First-principles data

CHGNet 0.3.0 (machine-learned potential) gives an atomically thin sheet of WSSe (+0.8% in-plane biaxial strain) a lowest zone-center optical phonon frequency (negative if imaginary) of 161.6 cm-1.
PET-MAD-S 1.6 (machine-learned potential) predicts that ZrAlB4 (Pmmm) (+2% biaxial strain in the (001) plane, other dimensions held) has a lowest zone-center optical phonon frequency (negative if imaginary) of 122.5 cm-1.